Computed values

With HSE06 on r²SCAN geometries, we obtain for an H atom (no metal; nearest O at 1.99 and 2.55 Å; H at 0.774 Å) at an O vacancy holding two H (charge +1; as H2; the missing O was bonded to 2 In and 1 Ga; nearest metals In at 2.1 Å, Ga at 2.3 Å, In at 3.0 Å, Ga at 3.7 Å and Ga at 3.8 Å) in a-InGaZnO4 (remark: a learned potential made the glass; it may ionize in a larger cell; this form is never the stable one in HSE06) a s-orbital spin population in the atom's PAW sphere of 0.024 electrons. With HSE06 on r²SCAN geometries, we obtain for an In atom (neighbours O at 2.09, 2.18, 2.19, 2.25, 2.30 and 2.37 Å; nearest metal Ga at 3.03 Å; 3.36 Å from the defect) at an O vacancy (charge +1; the missing O was bonded to 1 In, 1 Ga and 1 Zn; nearest metals In at 2.2 Å, Ga at 2.5 Å, Zn at 2.6 Å, Zn at 2.7 Å and In at 3.4 Å) in In-Ga-Zn oxide (amorphous, 3:2:1 metal atomic ratio) (remark: a learned potential made the glass; it may ionize in a larger cell; this form is never the stable one in HSE06) a s-orbital spin population in the atom's PAW sphere of 0.010 electrons, a p-projected spin density integrated over the atomic PAW sphere of 0.001 electrons and a spin-up minus spin-down d occupation in the atom's PAW sphere of 0.000 electrons. With LAK on r²SCAN geometries, we obtain for a Ga atom (neighbours O at 1.92, 1.96, 1.98, 2.00, 2.00 and 2.05 Å; nearest metal Ga at 2.86 Å; 4.53 Å from the defect) at an O vacancy (charge +1; the missing O was bonded to 2 In and 1 Ga; nearest metals Ga at 1.9 Å, In at 2.1 Å, In at 2.7 Å, Ga at 3.5 Å and Ga at 3.5 Å) in amorphous In-Ga-O with In:Ga = 1:2 (remark: a learned potential made the glass; this form is never the stable one in HSE06) a s-orbital spin population in the atom's PAW sphere of 0.001 electrons, a p-projected spin density integrated over the atomic PAW sphere of 0.000 electrons and a spin-up minus spin-down d occupation in the atom's PAW sphere of 0.000 electrons. With r2SCAN meta-GGA, we obtain for an In atom (neighbours O at 2.12, 2.14, 2.15 and 2.23 Å; nearest metal Zn at 3.12 Å; 2.04 Å from the defect) with the most spin in its sphere at an O vacancy (charge +1; the missing O was bonded to 2 In and 1 Zn; nearest metals Zn at 2.0 Å, In at 2.0 Å, In at 2.0 Å, In at 3.6 Å and Zn at 3.6 Å) in amorphous In-Zn-O with In:Zn = 2:1 (remark: a learned potential made the glass; the structure isn't a minimum in HSE06; it may ionize in a larger cell; this form is never the stable one in HSE06) a s-orbital spin population in the atom's PAW sphere of 0.130 electrons, a p-projected spin density integrated over the atomic PAW sphere of 0.088 electrons and a spin-up minus spin-down d occupation in the atom's PAW sphere of 0.001 electrons. With HSE06 on r²SCAN geometries, we obtain for a Zn atom (neighbours O at 1.87, 1.94 and 1.95 Å; nearest metal Ga at 2.74 Å; 2.77 Å from the defect) at interstitial H (charge 0; as a hydroxyl; nearest metals Ga at 2.4 Å, Zn at 2.5 Å, Ga at 2.6 Å, Zn at 2.7 Å and Zn at 2.8 Å) in amorphous Ga-Zn oxide (Ga:Zn = 1:2) (remark: a learned potential made the glass; this form is never the stable one in HSE06) a s-orbital spin population in the atom's PAW sphere of 0.019 electrons, a p-projected spin density integrated over the atomic PAW sphere of 0.030 electrons and a spin-up minus spin-down d occupation in the atom's PAW sphere of 0.018 electrons. With r2SCAN meta-GGA, we obtain for a Ga atom (neighbours O at 1.82, 1.89, 1.89 and 1.91 Å; nearest metal Zn at 2.76 Å; 2.76 Å from the defect) at interstitial H (charge 0; as H on metal; nearest metals Zn at 1.7 Å, Ga at 2.8 Å, Ga at 2.8 Å, Zn at 3.0 Å and Zn at 3.1 Å) in In-Ga-Zn oxide (amorphous, 1:3:2 metal atomic ratio) (remark: a learned potential made the glass; the structure isn't a minimum in HSE06; this form is never the stable one in HSE06) a s-orbital spin population in the atom's PAW sphere of -0.001 electrons, a p-projected spin density integrated over the atomic PAW sphere of -0.002 electrons and a spin-up minus spin-down d occupation in the atom's PAW sphere of 0.000 electrons. Calculations on an H atom (neighbours Ga at 1.87 Å (which has 4 O); nearest O at 2.55 and 2.75 Å; H at 0.908 Å) at an O vacancy holding two H (charge +1; as H2; the missing O was bonded to 1 In and 2 Ga; nearest metals Ga at 2.1 Å, In at 2.5 Å, Ga at 2.6 Å, Ga at 2.9 Å and Ga at 3.4 Å) in amorphous In-Ga-Zn oxide (In:Ga:Zn = 1:4:1) with HSE06 on r²SCAN geometries (remark: a learned potential made the glass; this form is never the stable one in HSE06) yield a s-orbital spin population in the atom's PAW sphere of 0.069 electrons. Calculations on an O atom (neighbours In at 2.09 Å (which has 5 O), In at 2.19 Å (6 O), In at 2.27 Å (5 O), In at 2.27 Å (5 O); 2.54 Å from the defect) at an O vacancy (charge +1; the missing O was bonded to 3 In and 1 Zn; nearest metals In at 2.1 Å, In at 2.3 Å, Zn at 2.6 Å, In at 2.7 Å and Zn at 2.9 Å) in In-Ga-Zn oxide (amorphous, 3:1:1 metal atomic ratio) with HSE06 on r²SCAN geometries (remark: a learned potential made the glass; it may ionize in a larger cell; this form is never the stable one in HSE06) yield a s-orbital spin population in the atom's PAW sphere of 0.007 electrons and a p-projected spin density integrated over the atomic PAW sphere of 0.018 electrons. Calculations on a Zn atom (neighbours O at 1.93, 1.95, 1.97 and 2.07 Å; nearest metal Zn at 2.77 Å; 2.82 Å from the defect) at an O vacancy (charge +1; the missing O was bonded to 1 Ga and 2 Zn; nearest metals Zn at 1.7 Å, Zn at 1.8 Å, Ga at 2.5 Å, Zn at 2.7 Å and Zn at 2.8 Å) in amorphous Ga-Zn-O with Ga:Zn = 1:5 with r2SCAN meta-GGA (remark: a learned potential made the glass; this form is never the stable one in HSE06) yield a s-orbital spin population in the atom's PAW sphere of -0.003 electrons, a p-projected spin density integrated over the atomic PAW sphere of -0.002 electrons and a spin-up minus spin-down d occupation in the atom's PAW sphere of 0.010 electrons. Calculations on an O atom (neighbours Zn at 1.98 Å (which has 4 O), Zn at 2.00 Å (4 O), Zn at 2.01 Å (3 O), Zn at 2.09 Å (4 O); 2.47 Å from the defect) at an O vacancy (charge +1; the missing O was bonded to 3 Zn; nearest metals Zn at 1.9 Å, Zn at 1.9 Å, Zn at 2.5 Å, Zn at 3.0 Å and Zn at 3.0 Å) in In-Ga-Zn oxide (amorphous, 1:1:4 metal atomic ratio) with LAK on r²SCAN geometries (remark: a learned potential made the glass; it may ionize in a larger cell; this form is never the stable one in HSE06) yield a s-orbital spin population in the atom's PAW sphere of 0.008 electrons and a p-projected spin density integrated over the atomic PAW sphere of 0.032 electrons. With LAK on r²SCAN geometries, we obtain for an O atom (neighbours Ga at 1.85 Å (which has 5 O), Zn at 2.01 Å (5 O), In at 2.20 Å (5 O), In at 2.26 Å (6 O); 2.84 Å from the defect) at an O vacancy (charge +1; the missing O was bonded to 2 In and 2 Ga; nearest metals Ga at 1.9 Å, In at 2.0 Å, In at 2.6 Å, Ga at 2.7 Å and Zn at 3.0 Å) in In-Ga-Zn oxide (amorphous, 2:3:1 metal atomic ratio) (remark: a learned potential made the glass; this form is never the stable one in HSE06) a s-orbital spin population in the atom's PAW sphere of 0.005 electrons and a p-projected spin density integrated over the atomic PAW sphere of 0.057 electrons. With r2SCAN meta-GGA, we obtain for a Ga atom (neighbours O at 1.84, 1.86 and 1.90 Å; nearest metal Ga at 2.91 Å; 1.82 Å from the defect) with the most spin in its sphere at an O vacancy (charge +1; the missing O was bonded to 3 Ga; nearest metals Ga at 1.8 Å, Ga at 1.8 Å, Ga at 2.0 Å, Ga at 3.3 Å and Ga at 3.5 Å) in amorphous In-Ga-O with In:Ga = 1:5 (remark: a learned potential made the glass; this form is never the stable one in HSE06) a s-orbital spin population in the atom's PAW sphere of 0.113 electrons, a p-projected spin density integrated over the atomic PAW sphere of 0.113 electrons and a spin-up minus spin-down d occupation in the atom's PAW sphere of 0.007 electrons. Calculations on a Zn atom (neighbours O at 1.90, 1.96, 2.07 and 2.34 Å; nearest metal Ga at 3.04 Å; 2.32 Å from the defect) at an O vacancy (charge +1; the missing O was bonded to 1 In, 2 Ga and 1 Zn; nearest metals Ga at 1.8 Å, Zn at 2.3 Å, Ga at 2.4 Å, In at 2.5 Å and Ga at 3.6 Å) in amorphous In-Ga-Zn oxide (In:Ga:Zn = 1:2:1) with LAK on r²SCAN geometries (remark: a learned potential made the glass; this form is never the stable one in HSE06) yield a s-orbital spin population in the atom's PAW sphere of 0.004 electrons, a p-projected spin density integrated over the atomic PAW sphere of 0.007 electrons and a spin-up minus spin-down d occupation in the atom's PAW sphere of 0.007 electrons. With LAK on r²SCAN geometries, we obtain for a Zn atom (neighbours O at 2.01, 2.04, 2.05, 2.06 and 2.12 Å; nearest metal Ga at 2.93 Å; 5.01 Å from the defect) at an O vacancy (charge +1; the missing O was bonded to 2 Ga and 1 Zn; nearest metals Ga at 1.8 Å, Zn at 2.0 Å, Ga at 2.7 Å, Ga at 3.2 Å and Ga at 3.7 Å) in amorphous Ga-Zn-O with Ga:Zn = 5:1 (remark: a learned potential made the glass; this form is never the stable one in HSE06) a s-orbital spin population in the atom's PAW sphere of 0.002 electrons, a p-projected spin density integrated over the atomic PAW sphere of 0.002 electrons and a spin-up minus spin-down d occupation in the atom's PAW sphere of 0.001 electrons. Calculations on a Ga atom (neighbours O at 1.79, 1.83, 1.84 and 1.91 Å; nearest metal Ga at 2.68 Å; 4.39 Å from the defect) at an O vacancy (charge +1; the missing O was bonded to 3 Ga; nearest metals Ga at 1.7 Å, Ga at 2.4 Å, Zn at 3.3 Å, Zn at 3.4 Å and Ga at 3.5 Å) in amorphous Ga-Zn-O with Ga:Zn = 2:1 with r2SCAN meta-GGA (remark: a learned potential made the glass; this form is never the stable one in HSE06) yield a s-orbital spin population in the atom's PAW sphere of 0.004 electrons, a p-projected spin density integrated over the atomic PAW sphere of 0.004 electrons and a spin-up minus spin-down d occupation in the atom's PAW sphere of 0.001 electrons. Calculations on an O atom (neighbours Zn at 1.88 Å (which has 4 O), Zn at 2.01 Å (4 O), In at 2.16 Å (4 O), In at 2.21 Å (5 O); 3.21 Å from the defect) at an O vacancy (charge +1; the missing O was bonded to 1 In, 1 Ga and 1 Zn; nearest metals In at 2.1 Å, Zn at 2.2 Å, Ga at 2.5 Å, Zn at 3.4 Å and Zn at 3.5 Å) in In-Ga-Zn oxide (amorphous, 2:1:2 metal atomic ratio) with r2SCAN meta-GGA (remark: a learned potential made the glass; it may ionize in a larger cell; this form is never the stable one in HSE06) yield a s-orbital spin population in the atom's PAW sphere of 0.008 electrons and a p-projected spin density integrated over the atomic PAW sphere of 0.045 electrons. Calculations on an O atom (neighbours Ga at 1.85 Å (which has 4 O), Ga at 1.88 Å (5 O), Ga at 2.12 Å (6 O); 2.18 Å from the defect) at an O vacancy (charge +1; the missing O was bonded to 4 Ga; nearest metals Ga at 1.7 Å, Ga at 2.1 Å, Ga at 2.2 Å, Ga at 2.3 Å and Ga at 3.3 Å) in amorphous Ga2O3 with r2SCAN meta-GGA (remark: a learned potential made the glass; this form is never the stable one in HSE06) yield a s-orbital spin population in the atom's PAW sphere of 0.008 electrons and a p-projected spin density integrated over the atomic PAW sphere of 0.059 electrons. Calculations on an O atom (neighbours Ga at 1.86 Å (which has 4 O), Zn at 2.00 Å (4 O), In at 2.23 Å (5 O); H at 2.20 Å; 2.2 Å from the defect) at interstitial H (charge 0; as H on metal; nearest metals Zn at 1.7 Å, Zn at 1.9 Å, In at 2.7 Å, Ga at 3.1 Å and In at 3.3 Å) in amorphous In-Ga-Zn oxide (In:Ga:Zn = 3:1:2) with r2SCAN meta-GGA (remark: a learned potential made the glass; the structure isn't a minimum in HSE06; this form is never the stable one in HSE06) yield a s-orbital spin population in the atom's PAW sphere of 0.009 electrons and a p-projected spin density integrated over the atomic PAW sphere of 0.171 electrons. Calculations on an O atom (neighbours Ga at 1.87 Å (which has 3 O), Ga at 1.96 Å (5 O), Zn at 2.19 Å (4 O), In at 2.32 Å (6 O); 4.8 Å from the defect) at an O vacancy holding one H (charge 0; as H on metal; the missing O was bonded to 1 Ga and 3 Zn; nearest metals Ga at 1.8 Å, Zn at 1.9 Å, Zn at 2.2 Å, Zn at 2.7 Å and Zn at 3.3 Å) in In-Ga-Zn oxide (amorphous, 1:3:6 metal atomic ratio) with r2SCAN meta-GGA (remark: a learned potential made the glass; this form is never the stable one in HSE06) yield a s-orbital spin population in the atom's PAW sphere of 0.005 electrons and a p-projected spin density integrated over the atomic PAW sphere of 0.051 electrons. Calculations on a Zn atom (neighbours O at 1.90, 1.91 and 2.06 Å; nearest metal Zn at 2.86 Å; 1.9 Å from the defect) at an O vacancy (charge +1; the missing O was bonded to 1 In and 2 Zn; nearest metals Zn at 1.9 Å, In at 2.0 Å, Zn at 2.9 Å, Zn at 3.3 Å and Zn at 3.4 Å) in amorphous In-Zn-O with In:Zn = 1:2 with LAK on r²SCAN geometries (remark: a learned potential made the glass; it may ionize in a larger cell; this form is never the stable one in HSE06) yield a s-orbital spin population in the atom's PAW sphere of 0.022 electrons, a p-projected spin density integrated over the atomic PAW sphere of 0.030 electrons and a spin-up minus spin-down d occupation in the atom's PAW sphere of 0.015 electrons. With HSE06 on r²SCAN geometries, we obtain for an O atom (neighbours Zn at 2.05 Å (which has 5 O), Zn at 2.08 Å (4 O), In at 2.16 Å (5 O), In at 2.16 Å (5 O); 3.47 Å from the defect) at an O vacancy (charge +1; the missing O was bonded to 2 In and 2 Zn; nearest metals In at 1.8 Å, Zn at 1.8 Å, Zn at 2.4 Å, In at 2.4 Å and Zn at 3.7 Å) in In-Ga-Zn oxide (amorphous, 2:1:3 metal atomic ratio) (remark: a learned potential made the glass; it may ionize in a larger cell; this form is never the stable one in HSE06) a s-orbital spin population in the atom's PAW sphere of 0.005 electrons and a p-projected spin density integrated over the atomic PAW sphere of 0.051 electrons. With HSE06 on r²SCAN geometries, we obtain for a Zn atom (neighbours O at 1.97, 2.01, 2.03 and 2.18 Å; nearest metal Ga at 2.98 Å; 2.59 Å from the defect) at interstitial H (charge 0; as H on metal; nearest metals Ga at 1.9 Å, Zn at 2.6 Å, Ga at 2.7 Å, Ga at 2.8 Å and In at 2.9 Å) in In-Ga-Zn oxide (amorphous, 2:1:1 metal atomic ratio) (remark: a learned potential made the glass; this form is never the stable one in HSE06) a s-orbital spin population in the atom's PAW sphere of -0.002 electrons, a p-projected spin density integrated over the atomic PAW sphere of -0.003 electrons and a spin-up minus spin-down d occupation in the atom's PAW sphere of 0.001 electrons. Calculations on a Zn atom (neighbours O at 1.91, 1.96, 2.02 and 2.18 Å; H at 1.74 Å; nearest metal Zn at 2.65 Å; 1.74 Å from the defect) at interstitial H (charge 0; as H on metal; nearest metals Zn at 1.7 Å, Zn at 2.2 Å, Zn at 2.6 Å, In at 2.6 Å and Zn at 2.6 Å) in amorphous In-Zn-O with In:Zn = 1:5 with r2SCAN meta-GGA (remark: a learned potential made the glass; this form is never the stable one in HSE06) yield a s-orbital spin population in the atom's PAW sphere of 0.001 electrons, a p-projected spin density integrated over the atomic PAW sphere of 0.004 electrons and a spin-up minus spin-down d occupation in the atom's PAW sphere of 0.060 electrons. Calculations on a Zn atom (neighbours O at 1.92, 1.98 and 1.99 Å; nearest metal Ga at 2.73 Å; 1.93 Å from the defect) at an O vacancy (charge +1; the missing O was bonded to 1 Ga and 3 Zn; nearest metals Zn at 1.9 Å, Zn at 1.9 Å, Ga at 2.0 Å, Zn at 2.1 Å and Zn at 3.7 Å) in amorphous Ga-Zn-O with Ga:Zn = 1:1 with r2SCAN meta-GGA (remark: a learned potential made the glass; this form is never the stable one in HSE06) yield a s-orbital spin population in the atom's PAW sphere of 0.031 electrons, a p-projected spin density integrated over the atomic PAW sphere of 0.032 electrons and a spin-up minus spin-down d occupation in the atom's PAW sphere of 0.007 electrons. With r2SCAN meta-GGA, we obtain for an O atom (neighbours Ga at 1.89 Å (which has 5 O), In at 2.11 Å (4 O), In at 2.23 Å (6 O); 2.55 Å from the defect) at an O vacancy (charge +1; the missing O was bonded to 4 In; nearest metals In at 2.1 Å, In at 2.1 Å, In at 2.4 Å, In at 2.4 Å and Ga at 3.8 Å) in amorphous In-Ga-O with In:Ga = 2:1 (remark: a learned potential made the glass; it may ionize in a larger cell) a s-orbital spin population in the atom's PAW sphere of 0.007 electrons and a p-projected spin density integrated over the atomic PAW sphere of 0.053 electrons. Calculations on an O atom (neighbours Zn at 1.92 Å (which has 4 O), In at 2.20 Å (6 O), In at 2.24 Å (6 O), In at 2.24 Å (6 O); 2.43 Å from the defect) at interstitial H (charge 0; as H on metal; nearest metals Zn at 1.8 Å, Zn at 1.8 Å, In at 3.6 Å, In at 3.6 Å and Zn at 3.6 Å) in amorphous In-Zn-O with In:Zn = 1:1 with HSE06 on r²SCAN geometries (remark: a learned potential made the glass; this form is never the stable one in HSE06) yield a s-orbital spin population in the atom's PAW sphere of 0.005 electrons and a p-projected spin density integrated over the atomic PAW sphere of 0.092 electrons.